First-principles data

At the r2SCAN meta-GGA level, Mn2VGe (space group Fm-3m) shows a net magnetization of 1.24 μB/atom.

According to AFQMC on cohesion (with the RPA's size correction), ZnLiPS4 (space group I-4) has an AFQMC atomization energy per atom of 3.46 eV/atom and a correlation fraction of the cohesive energy (E_coh^corr/E_coh) of 43 %.

At the r2SCAN+U+rVV10 level, Ruddlesden–Popper Ti2Sr3O7 (001) (space group I4/mmm) shows an ionization potential of 4.11 eV.

At the r2SCAN+rVV10 level, Ag2ZnC2O6 (space group R-3) shows a shear elastic modulus of 22 GPa and an elastic modulus of 61 GPa.